formula  space group  case  functional  remark  result
Ba3Pb5  Cmcm  (110) surface, 14.0 Å thick film  HSE  doubtful: it includes the strain energy of another functional's geometry  γ_surf 0.40 J/m^2
Hf9In2Al  P4/mmm  neutral H at an interstitial site (H_i), vs. pure elements, 24 atoms/cell  HSE  doubtful: it includes the strain energy of another functional's geometry  E_f -0.76 eV